{"formula": "the reaction CH3CH2I* → CH2CH2I* + H* on Ru(0001) precovered with 2.9 PF3 per nm²", "case": "1.02 nm² cell", "xc": "harmonic transition-state theory on optB88-vdW//rev-vdW-DF2", "remark": "the same calculation in rev-vdW-DF2 missed its lab check on clean surfaces' barriers; any barrier to entering the layer is left out", "base-10 logarithm of the reaction probability per incident gas molecule at 300 °C, if not blocked by the layer": 0.0}
{"formula": "(CH3)3CNH2* dissociation to (CH3)3CNH* and H* on the PhEt-covered Mo(110) surface (1.7 PhEt/nm²)", "case": "1.75 nm² cell, PhEt: ethylbenzene", "xc": "harmonic transition-state theory on RPBE//rev-vdW-DF2", "remark": "the barrier may be too high, as the path starts above the reactants' lowest state; the layer rearranges into a higher form than its reference, and a lower one may exist; the search may have missed a lower arrangement of the layer; any barrier to entering the layer is left out; may be too fast, as any rise to the separated fragments isn't counted", "base-10 logarithm of the reaction probability per incident gas molecule at 300 °C, if not blocked by the layer": -14.5}
{"formula": "reaction Rh(C2H4)2(acac)* → Rh(CH3C(O)CHC(CH2)O)(C2H4)2* + H* on Rh(111) precovered with 6.4 CH3 per nm²", "case": "1.57 nm² cell, acac: acetylacetonate", "xc": "harmonic transition-state theory on rev-vdW-DF2", "remark": "this method missed its lab check on clean surfaces' barriers; the barrier may be too high, as the path starts above the reactants' lowest state; any barrier to entering the layer is left out; may be too fast, as any rise to the separated fragments isn't counted", "base-10 logarithm of the reaction probability per incident gas molecule at 300 °C, if not blocked by the layer": -7.6}